Simulation summary

transition state for diffusion of O into the Si-terminated C49-TiSi2(021) surface, axes a < c < b, 1.2 O atoms/nm², between its most stable site up to 2.37 Å deep and that 2.37 to 4.73 Å deep | rev-vdW-DF2 (remark: the real surface would probably be partly covered by its own adatoms) | largest host-lattice atomic displacement u_max: 0.68 Å | elastic strain energy stored in the host lattice: 1.35 eV
4H-SiC (P63mc) with Cd on 6.25% of the C sites (3.0×10²¹ cm⁻³), periodic array of neutral dopants, site beside 4 Si (hexagonal), at the undoped r2SCAN lattice, site symmetry 3m, no spin-orbit coupling | LAK on r²SCAN geometries (remark: not checked against measurements; the structure may be peculiar to so small a cell; another form is close in energy, and other methods may prefer it) | average energy of the Cd p-derived conduction-band level, referenced to the valence band maximum: 3.42 eV | bottom of the Cd p level in the conduction band (above the valence band edge): 2.73 eV | top of the Cd p-like level in the CB relative to the VBM: 4.01 eV | occupation of the Cd p-like state in the conduction band: 0.0 % | share on Cd of the Cd p level in the conduction band: 31 %
transition state of the gas-phase protolysis Cu(P(CH3)3)Cp + HCl → Cu(P(CH3)3)Cl + CpH, S = 0 pathway | ωB97X-D3(BJ) | Cu···C separation in the bond undergoing cleavage: 2.15 Å | MBO(Cu–C) for the breaking bond: 0.96 | H···Cl separation in the bond undergoing cleavage: 1.37 Å | MBO(H–Cl) for the breaking bond: 0.75 | r(Cu–Cl) for the bond being formed: 2.71 Å | Mayer bond order of the forming Cu-Cl bond: 0.16
2H-MoSe2, Er-for-Mo substitution (Er_Mo) | r²SCAN+rVV10 | net atomic charge of Er from Bader analysis, defect charge state -2: 1.58 e | net atomic charge of Er from Bader analysis, defect charge state -3: 1.56 e
Ru (#194), ordered alloy with Os substituting for 1 of 16 Ru atoms, charge-neutral Ru15Os cell with P-6m2 symmetry, under [0001] uniaxial tensile stress, remaining stresses zero | PBEsol | true stress σ at a tensile strain of 1%: 6.00 GPa | true stress σ at a tensile strain of 2.5%: 14.5 GPa | true stress σ at a tensile strain of 5%: 27.3 GPa | true stress σ at a tensile strain of 7.5%: 38.1 GPa | true stress σ at a tensile strain of 10%: 46.6 GPa | true stress σ at a tensile strain of 10.3%: 46.3 GPa
ZnO (#186), B4 structure, uniaxial strain εzz with z ⊥ (11-20), εxx = εyy = 0 | r2SCAN (remark: past the first instability in r2SCAN) | volume strain εV in tension at ε = 21%: 21.0 % | volume strain εV in tension at ε = 24%: 24.0 % | volume strain εV in tension at ε = 27%: 27.0 %
SiMe3(NHSiMe3) adsorbed on bare TiN(111), ending in Ti, coverage 0.68 per nm², intact | vdW-DF2 (remark: the same calculation in r2SCAN+rVV10 missed its lab check; at best metastable, as a reacted form is lower in r2SCAN+rVV10) | adsorption energy, defined as E(adsorbate/surface) − E(surface) − E(free adsorbate): -0.46 eV
gaseous SOI2, name: diiodooxosulfur | G0W0@ωB97X-D3(BJ)//ωB97X-D3(BJ) (remark: not checked against measurements) | binding energy of occupied level 11 counted down from the HOMO, degenerate levels counted once: 21.8 eV | binding energy of occupied level 12 counted down from the HOMO, degenerate levels counted once: 23.8 eV | binding energy of occupied level 13 counted down from the HOMO, degenerate levels counted once: 32.9 eV